First-principles data

DFT-HSE06 gives a defect pair of substitutional Be and substitutional Ge in carbon (C) in No. 227 (charge -1, spin 1/2, about C3v symmetry, nucleus: C with 4 C at 1.54 to 1.56 Å, 4.22 Å from the atom with the most spin, mean of 3 alike) a principal ¹³C hyperfine value (smallest in size) of 6.83 MHz, a principal ¹³C hyperfine value (middle in size) of 7.12 MHz, a principal ¹³C hyperfine value (largest in size) of 8.80 MHz and a core-polarization part of the isotropic ¹³C hyperfine coupling of -0.17 MHz.
DFT-HSE06 gives a defect pair of C at the N position and Hf at the Al position in aluminium nitride (AlN) (charge -1, spin 1/2, about Cs symmetry, nucleus: C with 3 Al at 1.90 to 1.91 Å and 1 Hf at 2.05 Å, part of the defect, 2.05 Å from the atom with the most spin) (remark: rough, as it's sensitive to the k-mesh) a principal ¹³C hyperfine value (smallest in size) of 4.71 MHz, a principal ¹³C hyperfine value (middle in size) of 5.82 MHz, a principal ¹³C hyperfine value (largest in size) of 8.29 MHz and a core-polarization part of the isotropic ¹³C hyperfine coupling of 0.07 MHz.
DFT-HSE06 gives a defect pair of C at the O position and Zr at the Hf position in baddeleyite-type hafnium(IV) oxide (charge +3, spin 1/2, on the O site with 3 Hf at a mean 2.08 Å, about C1 symmetry, nucleus: C with 2 O at 1.38 to 1.40 Å, 2 Hf at 2.31 to 2.45 Å and 1 Zr at 2.63 Å, part of the defect and with the most spin) a principal ¹³C hyperfine value (smallest in size) of 34.6 MHz, a principal ¹³C hyperfine value (middle in size) of 36.7 MHz, a principal ¹³C hyperfine value (largest in size) of 215 MHz and a core-polarization part of the isotropic ¹³C hyperfine coupling of -66.3 MHz.
DFT-HSE06 predicts that a defect pair of C at the O position and La at the Al position in corundum (aluminum(III) oxide) (charge -1, spin 1/2, about C1 symmetry, nucleus: C with 3 Al at 1.89 to 1.96 Å and 1 La at 2.32 Å, part of the defect and with the most spin) has a principal ¹³C hyperfine value (smallest in size) of -23.8 MHz, a principal ¹³C hyperfine value (middle in size) of -24.1 MHz, a principal ¹³C hyperfine value (largest in size) of 171 MHz and a core-polarization part of the isotropic ¹³C hyperfine coupling of -73.3 MHz.
DFT-HSE06 gives a defect pair of Mg at the Si position and antisite Si on the C sublattice in 4H-carborundum (4H polytype, charge -1, spin 1/2, on the quasi-cubic site of C and the quasi-cubic site of Si, about C3v symmetry, nucleus: C with 4 Si at 1.87 to 1.90 Å, 3.26 Å from the atom with the most spin, mean of 3 alike) a principal ¹³C hyperfine value (smallest in size) of 11.7 MHz, a principal ¹³C hyperfine value (middle in size) of 12.0 MHz, a principal ¹³C hyperfine value (largest in size) of 19.9 MHz and a core-polarization part of the isotropic ¹³C hyperfine coupling of -2.57 MHz.